Calculated properties

When Br/ScSi(010) (adatom layer, Sc/Si-terminated surface, c < a < b) (1.16 nm² cell) is calculated with harmonic free energies on r2SCAN+rVV10//rev-vdW-DF2 (remark: not checked against measurements; rough, and ignores reactions), the equilibrium adsorbate coverage at 200 °C, p(Br2) = 10 Pa is 6.9 per nm², the equilibrium adsorbate coverage at 300 °C, p(Br2) = 10 Pa is 6.9 per nm² and the equilibrium adsorbate coverage at 400 °C, p(Br2) = 10 Pa is 6.9 per nm².